Simulation summary

MnCr2AsO8 (space group Cmmm) was studied in r2SCAN+U, where its real part of the dielectric function at 633 nm equals 5.9 and its ε_2 at 633 nm equals 0.70.

CrTi4Te8 (space group C2/m) was studied in r2SCAN+rVV10, where its 5p orbital population per Te atom (occupied states) equals 4.4 and its occupied Te 5p band centre relative to E_F equals -3.11 eV.

CaCuAs2O7 (space group P21/c) was studied in r2SCAN, where its Pugh's ratio B/G equals 2.03, its longitudinal wave velocity equals 5.62 km s⁻¹, its transverse speed of sound equals 3.06 km s⁻¹, its average acoustic velocity equals 3.42 km s⁻¹, its θ_D equals 435 K and its minimum lattice thermal conductivity equals 1.2 W m-1 K-1.

PdPaF6 (space group P-1) was studied in r2SCAN+rVV10, where its electron effective mass along a equals 2.8 m_0.

Mo3S3Br (space group R-3) was studied in r2SCAN, where its interband part of Im ε(ω) at a photon energy of 0.5 eV equals 25, its interband part of Im ε(ω) at a photon energy of 0.75 eV equals 6.2, its interband part of Im ε(ω) at a photon energy of 1 eV equals 2.1, its interband part of Im ε(ω) at a photon energy of 1.25 eV equals 2.5, its interband part of Im ε(ω) at a photon energy of 1.5 eV equals 4.3 and its interband part of Im ε(ω) at a photon energy of 2 eV equals 12.

Iridium-193 Mössbauer spectra of MgZr2Ir5B2 (space group P4/mbm) was studied in r2SCAN, where its mean isomer shift δ with respect to metallic iridium equals 0.01 mm/s.

Within r2SCAN, Na2AcOsO6 (space group P2_1/c) is found to have a DOS(E_F) of 0.32 per eV per atom.

HgAlIO6 (space group P-31c) was studied in r2SCAN, where its in-plane (ab) electron effective mass equals 0.29 m_0 and its m_e* along c equals 0.30 m_0.

Within r2SCAN, Ba2LuSbO6 (space group Fm-3m) is found to have a Pugh's ratio B/G of 1.58, a longitudinal wave velocity of 6.02 km s⁻¹, a transverse speed of sound of 3.53 km s⁻¹, an average acoustic velocity of 3.91 km s⁻¹, a θ_D of 476 K and a minimum lattice thermal conductivity of 1.2 W m-1 K-1.

Within r2SCAN, Y3Pt2Si3 (space group Cmcm) is found to have a real part of the dielectric function at 633 nm of 2.4 and an ε_2 at 633 nm of 18.

Ba2FeInO6 (space group Fm-3m) was studied in r2SCAN+U, where its local magnetic moment on Fe equals 3.06 μB.

LaYV2O8 (space group I-4m2) was studied in r2SCAN, where its calculated lowest direct bandgap equals 3.39 eV.

Within r2SCAN, Pd2Zn5 (space group C2/c) is found to have an electric field gradient V_zz at Pd of -3.07 ×10²¹ V/m², a η_Q(Pd) of 0.79, an absolute value of eQV_zz/h at the palladium nucleus of 49.0 MHz and a highest ν_NQR(Pd) of 13.4 MHz.

HgGaF6 (space group P-1) was studied in r2SCAN shifted to the HSE06 gap, where its calculated absorption onset relative to the band gap equals 0.16 eV, its direct-transition absorption onset at α = 10 × 10⁴ cm⁻¹ equals 2.32 eV, its direct absorption coefficient at 589 nm equals 7.4 per μm and its theoretical maximum power conversion efficiency of a 0.5 μm thick solar cell from direct absorption equals 22.3 %.

VMnRh6 (space group P4/mmm) was studied in r2SCAN, where its incompressibility equals 245 GPa.

Sc2NbN3 (space group Pnma) was studied in r2SCAN, where its reflectance at 450 nm equals 12 %, its reflectance at 550 nm equals 47 %, its reflectance at 633 nm equals 74 % and its reflectance at 650 nm equals 76 %.

CrTi3Te6 (space group R-3) was studied in r2SCAN, where its Cr 3d contribution to N(E_F) in states per eV per Cr atom equals 0.65, its Ti 3d contribution to N(E_F) in states per eV per Ti atom equals 1.24, its Te 5s contribution to N(E_F) in states per eV per Te atom equals 0.028 and its Te 5p contribution to N(E_F) in states per eV per Te atom equals 0.16.

Within r2SCAN, TiCu5Zn2 (space group I4/mmm) is found to have an average imaginary part of the interband relative permittivity (800–2500 nm) of 38.

CsRb2SbSe4 (space group I-4) was studied in r2SCAN+rVV10, where its valence-band separation E_v1 − E_v2 equals 0.00 eV.

ReGa3 (space group P4_2/mnm) was studied in r2SCAN, where its interband part of Im ε(ω) at a photon energy of 3 eV equals 10 and its interband part of Im ε(ω) at a photon energy of 5 eV equals 19.

Within r2SCAN+rVV10, Na2UGeSe4 (space group P2/m) is found to have a distance between the nearest uranium and selenium atoms of 2.79 Å, a distance between the nearest germanium and selenium atoms of 2.82 Å and a distance between the nearest sodium and selenium atoms of 2.99 Å.

CaFeCoGe2 (space group I-4m2) was studied in r2SCAN (remark: metallic, and in good metals electrons carry most of the heat), where its Pugh's ratio B/G equals 1.46, its longitudinal wave velocity equals 5.20 km s⁻¹, its transverse speed of sound equals 3.11 km s⁻¹, its average acoustic velocity equals 3.44 km s⁻¹, its θ_D equals 400 K and its minimum lattice thermal conductivity equals 0.97 W m-1 K-1.

Within r2SCAN, KSb4F13 (space group I-4) is found to have a mean atoms-in-molecules (AIM) basin volume for K of 20.6 Å³, a mean atoms-in-molecules (AIM) basin volume for Sb of 17.8 Å³ and a mean atoms-in-molecules (AIM) basin volume for F of 15.1 Å³.

TlAuCl5 (space group P-1) was studied in r2SCAN+rVV10, where its distance between the nearest gold and chlorine atoms equals 2.29 Å and its distance between the nearest thallium and chlorine atoms equals 2.36 Å.

WPd3Pt12 (space group P4/mmm) was studied in r2SCAN, where its electric field gradient V_zz at W equals -1.18 ×10²¹ V/m² and its η_Q(W) equals 0.00.

Within r2SCAN, Ba2PdPtAu6 (space group C2/m) is found to have a distance between the nearest palladium and gold atoms of 2.68 Å, a distance between the nearest platinum and gold atoms of 2.69 Å and a distance between the nearest barium and gold atoms of 3.25 Å.

Within r2SCAN+U, MnGeF4 (space group Pmn2_1) is found to have a mean atoms-in-molecules (AIM) basin volume for Mn of 11.9 Å³, a mean atoms-in-molecules (AIM) basin volume for Ge of 17.8 Å³ and a mean atoms-in-molecules (AIM) basin volume for F of 14.8 Å³.

Mo2SbS2 (space group P2_1/m) was studied in HSE06, where its calculated band gap E_g equals 0.0 eV.

PtAg5Au4 (space group P4/mmm) was studied in r2SCAN, where its mean atoms-in-molecules (AIM) basin volume for Pt equals 18.2 Å³, its mean atoms-in-molecules (AIM) basin volume for Ag equals 15.5 Å³ and its mean atoms-in-molecules (AIM) basin volume for Au equals 18.8 Å³.

C14H14OSe (space group P-1) was studied in r2SCAN+rVV10, where its hole effective mass at 7° from [11−1] equals 1.9 m_0, its hole effective mass at 14° from [1−1−1] equals 17 m_0 and its hole effective mass at 20° from [101] equals 28 m_0.

Fe3Co4Ga (space group P4/mmm) was studied in r2SCAN, where its L* (CIELAB colour) equals 80, its a* value equals 0.00, its yellowness (b*) equals 4 and its CIELAB chroma equals 4.

NbV2W (space group Fm-3m) was studied in r2SCAN, where its rigidity modulus equals 32.1 GPa, its Young modulus equals 91.8 GPa, its Poisson coefficient equals 0.43, its mass density equals 10.5 g/cc, its bulk modulus B equals 218 GPa and its universal anisotropy index A^U equals 3.2.